## Al5P3Se3 (Pmm2, no. 25)
HSEsol results
transverse speed of sound in a polycrystal: 3.250 km/s
elastic Debye temperature: 383.9 K

## AgHgSc2Au4Si4 (Imm2, no. 44)
PET-MAD-S 1.6 (machine-learned potential) results
transverse speed of sound in a polycrystal: 1.810 km/s
elastic Debye temperature: 231.6 K

## Hg2InAlBr4 (Cm, no. 8)
DFT (PBEsol) results
transverse speed of sound in a polycrystal: 0.914 km/s
elastic Debye temperature: 95.55 K

## Ag3AlGa2O6 (C2/m, no. 12)
DFT (PBEsol) results
transverse speed of sound in a polycrystal: 2.781 km/s
elastic Debye temperature: 411.4 K

## HfCuGaAl (Pmmm, no. 47)
r2SCAN meta-GGA results
transverse speed of sound in a polycrystal: 2.968 km/s
elastic Debye temperature: 391.9 K

## MgZnHg2O4 (P-1, no. 2)
SevenNet-0 (machine-learned potential) results
transverse speed of sound in a polycrystal: 1.787 km/s
elastic Debye temperature: 249.3 K

## TiFe3CoAu (R3m, no. 160)
EAM (force field) results
transverse speed of sound in a polycrystal: 2.743 km/s
elastic Debye temperature: 387.0 K

## Nb2MoRu9 (P-3m1, no. 164)
SevenNet-0 (machine-learned potential) results
transverse speed of sound in a polycrystal: 1.780 km/s
elastic Debye temperature: 245.6 K

## K2Au2Se3S (Amm2, no. 38)
DFT (PBEsol) results
transverse speed of sound in a polycrystal: 1.405 km/s
elastic Debye temperature: 157.0 K

## Sr3CaS3O (P4/mmm, no. 123)
SG4 results
transverse speed of sound in a polycrystal: 3.273 km/s
elastic Debye temperature: 375.1 K

## Ga4P2AsSb (I-4, no. 82)
DFT (PBEsol) results
transverse speed of sound in a polycrystal: 2.985 km/s
elastic Debye temperature: 348.6 K

## Sr4CaCdO6 (C2/m, no. 12)
DFT (PBEsol) results
transverse speed of sound in a polycrystal: 3.148 km/s
elastic Debye temperature: 418.7 K